DFT results

surface reaction C5H5* + O* → cyclo[CCHCHCHCH]* + OH* over Rh(100) | r²SCAN+rVV10//rev-vdW-DF2 (remark: not checked against measurements) | reaction energy (each species adsorbed separately) 0.82 eV
gaseous AgC10H19N2, the monomer of Ag2(C10H19N2)2 (C10H19N2 has SMILES CC(C)(C)N=C1CCC(C)(C)[N-]1), of the crystal in space group P21/c, Z = 2 (primitive cell) | rev-vdW-DF2 | lowest harmonic wavenumber 44 cm-1
O1 Zn1, (Cu(Zn) + Li(Zn)) complex, charge 0, spin 1, about Cs symmetry, nucleus: Zn with 4 O at 1.96 to 1.97 Å, 3.21 Å from the atom with the most spin, mean of 2 alike | PBEsol on HSE06 geometries | quadrupole coupling eQVzz/h of ⁶⁷Zn 4.11 MHz | net spin on the atom (in its Voronoi cell) 0.012 electrons
amorphous indium gallium oxide (3:1 In:Ga) with one O replaced by Cl, on a fourfold O site with Ga (1.89, 1.98 Å) and In (2.15, 2.45 Å) neighbors in the pristine host, Fermi energy at the conduction band edge, with respect to ½Cl₂ and ½O₂ | hybrid DFT (HSE06) (remark: a learned potential made the glass; not checked against measurements; one site in one model; includes a lasting rearrangement of the glass) | formation energy (charge +1) 1.86 eV
monoclinic HfO₂ in P2₁/c, (In(Hf) + Sn(Hf)) complex, defect charge 0, electron spin 1/2, point symmetry ~C1 | PBEsol on HSE06 geometries (remark: a lower, rearranged state exists) | net spin on all the Hf atoms -0.04 electrons | net spin on all the In atoms 0.00 electrons | net spin on all the O atoms 1.04 electrons | net spin on all the Sn atoms 0.00 electrons
amorphous indium gallium oxide with an atomic In:Ga ratio of 1:1, O atom (bonded to 2 In and 1 Ga at 1.81 to 2.10 Å), pristine, quenched model 7 | HSE06 on r²SCAN geometries (remark: such values missed their lab check; a learned potential made the glass) | quadrupole coupling C_Q of ¹⁷O 5.17 MHz
In₂O₃ (amorphous), O atom (bonded to 4 In; 3.79 Å from the defect) at two interstitial H from a split H2 (charge 0; as one H on metal and a hydroxyl; the metals nearest to either H are In at 1.7 Å, In at 2.7 Å, In at 2.8 Å, In at 2.9 Å and In at 3.2 Å) | HSE06 on r²SCAN geometries (remark: such values missed their lab check; a learned potential made the glass; includes a lasting rearrangement of the glass; the sign means little, as η is near 1) | quadrupole coupling C_Q of ¹⁷O -2.56 MHz
surface reaction Rh(CH₂CHCH₂)(CO)₂* → Rh(CH₂CCH₂)(CO)₂* + H* over MnP-structured RhSi(011), Si-terminated, axes b < a < c, with a preadsorbed Rh density of 20.2 per nm², slab area 1.58 × 10⁻¹⁴ cm² per cell | r²SCAN+rVV10//rev-vdW-DF2 (remark: the same calculation in rev-vdW-DF2 missed its lab check on clean surfaces' barriers; an adsorbed state may be short-lived; it may split as it lands; the surface itself rearranges) | activation barrier from the adsorbed reactant 1.06 eV
hexagonal InN (P63mc) with Te substituting for 6.25% of the N atoms (2.0×10²¹ cm⁻³), neutral dopants arranged periodically, fixed undoped r2SCAN cell, without spin-orbit interaction | HSE06 on r²SCAN geometries (remark: not checked against measurements) | shift on doping of the lowest level into which the valence band edge splits -0.287 eV | spectral weight of the lowest level into which the valence band edge splits 29 % | shift on doping of the second-lowest level into which the valence band edge splits 0.210 eV | spectral weight of the second-lowest level into which the valence band edge splits 56 %
H/4H-SiC(0001) (1 ML, Si on-top sites), band of the antisymmetric deformation of CH3 bonded to N (mixed with the umbrella of CH3 bonded to N; 12 modes per cell) at the reacting site after the step Si-H* + Hf(NMe2)4 → Si-Hf(NMe2)3* + HNMe2, computational cell 1.0 nm² in area | r²SCAN+rVV10 (remark: the product may have lower forms) | harmonic wavenumber (intensity-weighted mean) 1475 cm-1 | harmonic wavenumber with D in place of H 1061 cm-1
amorphous In-Ga-Zn-O (In:Ga:Zn = 3:2:1), O atom (bonded to 2 In and 1 Ga; 2.84 Å from the defect) at an O vacancy holding two H (charge +2; as one H on metal and a hydroxyl; the missing O was bonded to 2 In and 2 Ga; nearest metals Ga at 1.7 Å, In at 2.3 Å, In at 2.4 Å, Ga at 2.6 Å and In at 3.5 Å) | DFT (r2SCAN) (remark: not checked against measurements; a learned potential made the glass; without the cell's charged background, about 0.2 eV higher per unit of positive charge; with the core hole its sign may differ) | initial-state O 1s binding-energy shift (relative to its element's mean in the defect-free film) 0.10 eV | initial-state O 1s binding-energy shift (relative to the same atom without the defect) 0.07 eV
GaN(0001) with three F for every four top Ga atoms, etch step *GaF + HCl(g) → *GaF-Cl + H (on 1 N), where Cl is shared with Ga (HCl splitting its H-Cl bond), initial Ga site coordination: 1 F at 1.77 Å + 3 N at 1.95/1.97/1.97 Å, A_cell = 1.05 nm² | r²SCAN+rVV10 (remark: not checked against measurements; the polar slab has an unscreened field) | adsorption energy before reaction (negative if bound) -0.20 eV
α-Al2O3 in R-3c, Cr on Al's site, charge -2, spin 5/2, about C3 symmetry, nucleus: Cr with 3 O at 2.01 Å, part of the defect and with the most spin | DD-PBE0 on HSE06 geometries (remark: not checked against measurements) | quadrupole coupling eQVzz/h of ⁵³Cr -34.4 MHz
rhombohedral LaAlO₃, silver interstitial migration, path: the lowest for long-range travel, charge +2 | DFT-PBEsol (remark: rough, as the host's stress is far from linear; the supercell may bias an open shell's anisotropy; depends on the cell's size; not checked against measurements) | slope of the migration barrier with tensile biaxial strain in the (001) plane -69 meV/% | slope of the migration barrier with tensile strain under uniaxial stress along [100] (minimum over orientations) -107 meV/% | slope of the migration barrier with tensile strain under uniaxial stress along [100] (maximum over orientations) 105 meV/%
orthorhombic N5 Ta3 in Cmcm, point defect Sr(Ta), Wyckoff 4c, CN = 6 (N), d_avg = 2.08 Å | hybrid DFT (HSE06) (remark: this charge state isn't settled) | distance from the Sr atom to its nearest neighbour, N (charge +1) 2.41 Å | displacement of the Sr atom from the lattice site (charge +1) 0.46 Å | distance from the Sr atom to its nearest neighbour, N (charge 0) 2.37 Å | displacement of the Sr atom from the lattice site (charge 0) 0.39 Å | distance from the Sr atom to its nearest neighbour, N (charge -3) 2.24 Å | displacement of the Sr atom from the lattice site (charge -3) 0.06 Å
hydroxylated α-cristobalite SiO₂(101) (4.9 OH/nm², single silanols), etch step (*NH)Si(CH3)3 + HF(g) → *NH2 + SiF(CH3)3(g) (HF breaking the last Si-N back bond), simulation box with 1.63 nm² in-plane area | r²SCAN+rVV10 (remark: this method missed its lab check on barriers; a higher saddle may lie on the way; the saddle covers only a later part of the step) | activation barrier (from the adsorbed state) 0.55 eV | transition-state energy (relative to the separated reactants) -0.32 eV | overall barrier (largest rise from any state to a later one, desorption included) 0.55 eV